We ran PBE on a Cu-for-Cd substitution in tetragonal Zn2CdSb2P4 (P-42m) (site fraction 1/4) and found that its lattice constant a is 6.023 Å, its lattice constant c is 6.090 Å, its mean distance from the doped site to its 4 nearest neighbours is 2.552 Å and its change in volume per atom is -1.839 %.
When orthorhombic Cd2Zn2S3Te (Pmm2) is calculated with PBE, the lattice constant a is 4.115 Å, the lattice constant b is 4.165 Å, the lattice constant c is 11.77 Å, the density is 4.768 g/cm³, the mean distance to the nearest neighbour is 2.476 Å and the mean distance from Te to its 4 nearest neighbours is 2.714 Å.